Simulation summary

Cd2GeSiP4 (space group I-4) by r2SCAN -> √⟨u²⟩ per Cartesian component for Cd at 0 K 0.044 Å, √⟨u²⟩ per Cartesian component for Ge at 0 K 0.040 Å, √⟨u²⟩ per Cartesian component for Si at 0 K 0.048 Å, √⟨u²⟩ per Cartesian component for P at 0 K 0.049 Å
OsTe2 (space group Pnnm) by r2SCAN -> √⟨u²⟩ per Cartesian component for Os at 0 K 0.026 Å, √⟨u²⟩ per Cartesian component for Te at 0 K 0.030 Å
CoNdSi3 (space group I4mm) by r2SCAN -> √⟨u²⟩ per Cartesian component for Nd at 0 K 0.033 Å, √⟨u²⟩ per Cartesian component for Co at 0 K 0.037 Å, √⟨u²⟩ per Cartesian component for Si at 0 K 0.051 Å
Au2PrSi2 (space group I4/mmm) by r2SCAN -> √⟨u²⟩ per Cartesian component for Pr at 0 K 0.035 Å, √⟨u²⟩ per Cartesian component for Au at 0 K 0.036 Å, √⟨u²⟩ per Cartesian component for Si at 0 K 0.050 Å